{"formula": "LaPdTe", "sg": "P63/mmc, No. 194", "xc": "DFT-PBE", "formation energy [eV/atom]": -1.15}
{"formula": "Hf2Fe3Co3B4", "sg": "P6/mmm, No. 191", "xc": "DFT-r2SCAN", "net magnetization [μB per atom]": 0.00}
{"formula": "Ag3Bi2O6Cl", "sg": "P-31m, No. 162", "xc": "r2SCAN+rVV10", "V/N [A^3/atom]": 16.4}
{"formula": "Ta (tantalum)", "sg": "Pm-3n, No. 223", "case": "no spin", "xc": "DFT-PBE", "formation energy [eV/atom]": 0.03}
{"formula": "CaCr2O4 (calcium chromite)", "sg": "Fd-3m, No. 227", "xc": "r2SCAN+U", "ρ_calc [g cm⁻³]": 4.21, "decomposition energy ΔEd (compound minus competing phases) [meV atom⁻¹]": 65, "lab value": "CaCr2O4 (phase not stated): density 4.8 g/cm³ (pycnometry)"}
{"formula": "Rb3YBr6", "sg": "R3, No. 146", "xc": "r2SCAN0", "V/N [A^3/atom]": 41.4}
{"formula": "NaBaI3", "sg": "Cm, No. 8", "xc": "DFT-r2SCAN", "ρ_calc [g cm⁻³]": 4.03, "energy of cohesion [eV/atom]": 3.15}
{"formula": "Ho3Au4", "sg": "R-3", "xc": "DFT-PBE", "V/N [A^3/atom]": 22.3}